Computed values

InNbO4 (space group P2/c), (010) face, 5.8 Å slab; SCAN+rVV10 (remark: doubtful: it includes the strain energy of another functional's geometry); surface energy 1.02 J/m²